First-principles data

We ran DFT-HSE06 on the palladium silver fluoride PdAg₂F₆ in P-31m, No. 162 and found that its theoretical min. direct gap is 2.262 eV.
We ran evGW@r²SCAN on Mg2Zn3O5 in Cm (on the lattice of Cd2Zn3O5) and found that its theoretical min. direct gap is 3.778 eV. Experimentally, Zn0.6Mg0.4O (alloy, wurtzite, P63mc) has an optical gap of 4.35 eV (film, 298 K, approximate, excitonic absorption edge, barrier layers, optical transmittance).
We ran DFT-r2SCAN on MgCd2ZnO4 in R3m (+5.4% shear strain between [0001] and [11-20]) and found that its theoretical min. direct gap is 0.539 eV.
When the rubidium magnesium gold telluride RbMgAuTe₂ in Cmme, No. 67 is calculated with HISS+SOC, the theoretical min. direct gap is 3.171 eV.
We ran DFT-HSE06 on the Li-Nb-Pt-Cd compound LiNbPtCd in F-43m, No. 216 (in the unit cell of LiNbPtZn) and found that its theoretical min. direct gap is 1.411 eV.
We ran evGW0@r²SCAN on wurtz-stannite Cu₂ZnSiS₄ ([001] axis strained uniaxially by +1.5%) and found that its theoretical min. direct gap is 2.426 eV. As measured, unstrained Cu2ZnSiS4 (wurtz-stannite, Pmn21) has a smallest direct gap of 3.32 eV (300 K).
When Au₂Al₂SeS₃ in C2, No. 5 is calculated with DFT-PBEsol, the theoretical min. direct gap is 1.855 eV.
When rhombohedral BaTiO₃ is calculated with r²SCANh, the theoretical min. direct gap is 4.106 eV. Experimentally, BaTiO3 (tetragonal, P4mm) has a smallest direct gap of 3.05 eV (single crystal, 298 K, from k^2 extrapolation, optical absorption edge).
We ran DSH on the calcium lanthanum tantalum oxide Ca₂LaTaO₆ in C2/m, No. 12 and found that its theoretical min. direct gap is 6.418 eV.
We ran DFT-HSE06 on CdI2-type HfS₂ and found that its theoretical min. direct gap is 2.770 eV.
We ran DFT-HSE06 on the barium lead oxide Ba₄PbO₅ in I4, No. 79 ((001) in-plane biaxial strain of +3%) and found that its theoretical min. direct gap is 3.934 eV.
We ran DD-r²SCANH+SOC on Sr₂Y₂AgAuSe₂Te₄ in Amm2, No. 38 and found that its theoretical min. direct gap is 1.849 eV.
We ran DFT (LDA) on TeSe₃O₈ in Ama2, No. 40 ([010] axis strained uniaxially by -1%) and found that its theoretical min. direct gap is 3.291 eV.
When CdHg₂S₂Se in Cmc2₁, No. 36 is calculated with DFT-HSE06, the theoretical min. direct gap is 0.846 eV.
We ran MN15 on Sn2Bi2STe4 in R3m (on the lattice of Ge2Bi2STe4) and found that its theoretical min. direct gap is 1.521 eV.
We ran GW (G0W0@r²SCAN) on PbP2O6 in C2/m and found that its theoretical min. direct gap is 6.745 eV.